compound  space group  case  functional  formation energy E_f [eV]
CaTh4(AsO4)6  I-4m2, tetragonal  neutral oxygen vacancy (VO), O-rich growth conditions  r²SCAN  1.9
gallium aluminum oxide GaAlO3  R32, rhombohedral  neutral oxygen vacancy (VO), O-rich growth conditions  r²SCAN  5.5
lithium magnesium niobium oxide Li3Mg2NbO6  Fddd, orthorhombic  neutral niobium vacancy (VNb), Nb-rich growth conditions  r²SCAN  16.6
NiHf(BO3)2  P2/c, monoclinic  neutral oxygen vacancy (VO), O-rich growth conditions  r2SCAN+U  6.5
Zn2TaN3  Cmc21  neutral Ta vacancy, Ta-rich  r²SCAN  8.1
RbSbS3  P21  neutral Sb vacancy, Sb-rich  r2SCAN+rVV10  1.6
potassium lithium lead oxide K7LiPb8O12  R3, rhombohedral  neutral lead vacancy (VPb), Pb-rich growth conditions  r²SCAN  2.6
Cd5OS4  I-4m2, tetragonal  neutral cadmium vacancy (VCd), Cd-rich growth conditions  r²SCAN  3.8
LiMgAl4V6O16  R-3m, rhombohedral  neutral oxygen vacancy (Vac_O), O-rich growth conditions  r²SCAN  6.2
titanium tantalum tungsten nitride Ti4TaW5N10  Cm, monoclinic  neutral nitrogen vacancy (VN), N-rich growth conditions  r²SCAN  1.6
hafnium nickel silicide Hf2Ni3Si4  Cmce, orthorhombic  neutral nickel vacancy (VNi), Ni-rich growth conditions  r²SCAN  1.9
ScHfCN  P4/mmm, tetragonal  neutral scandium vacancy (VSc), Sc-rich growth conditions  r²SCAN  8.4
W2NiPt3 intermetallic  P21/m, monoclinic  neutral nickel vacancy (VNi), Ni-rich growth conditions  r²SCAN  1.9
manganese zirconium oxide MnZrO4  P2/c, monoclinic  neutral oxygen vacancy (VO), O-rich growth conditions  r²SCAN  3.3
KLu2CuS4  Cmcm  neutral S vacancy, S-rich  r²SCAN  3.7
perovskite barium metastannate  -  neutral oxygen vacancy (VO), O-rich growth conditions  r²SCAN  4.4
In3GeO6  Cmc21, orthorhombic  neutral oxygen vacancy (VO), O-rich growth conditions  r²SCAN  2.1
Ca3Be2As2S2  R-3m, rhombohedral  neutral sulfur vacancy (VS), S-rich growth conditions  r2SCAN+rVV10  5.4
InAl(BO3)2  R-3  neutral O vacancy, O-rich  HSE  6.0
MgRh2Ga intermetallic  P4/mmm, tetragonal  neutral gallium vacancy (VGa), Ga-rich growth conditions  r²SCAN  3.8
Ca8MgCd3As4Te6  P3m1  neutral Te vacancy, Te-rich  r2SCAN+rVV10  4.5
CaSnS2  R-3m  neutral S vacancy, S-rich  HSE06+D3  3.5
Pt2Bi5 intermetallic  C2/c, monoclinic  neutral platinum vacancy (VPt), Pt-rich growth conditions  r2SCAN+rVV10  1.6
Tl2Mg12Cd4InAlSe18  P1, triclinic  neutral cadmium vacancy (VCd), Cd-rich growth conditions  r²SCAN  1.2
hafnium titanium nitride HfTi4N  C2/c, monoclinic  neutral nitrogen vacancy (VN), N-rich growth conditions  r²SCAN  4.3
LaIn3(BO3)4  R32, rhombohedral  neutral oxygen vacancy (VO), O-rich growth conditions  r²SCAN  5.5
thulium telluride Tm13Te20  P2/m, monoclinic  neutral tellurium vacancy (VTe), Te-rich growth conditions  r2SCAN+rVV10  1.0
Rh2TiAl  I4/mmm  neutral Ti vacancy, Ti-rich  r²SCAN  2.7
niobium chloride Nb3Cl7  Cmce, orthorhombic  neutral niobium vacancy (VNb), Nb-rich growth conditions  r2SCAN+rVV10  3.7
CdAlAsTe  Pmn21, orthorhombic  neutral cadmium vacancy (VCd), Cd-rich growth conditions  r²SCAN  2.3
barium palladium hydride Ba2PdH4  Pnma, orthorhombic  neutral barium vacancy (VBa), Ba-rich growth conditions  r2SCAN+rVV10  3.2
Ca2YbCd2As2Se2  R-3m, rhombohedral  neutral selenium vacancy (VSe), Se-rich growth conditions  r²SCAN  5.2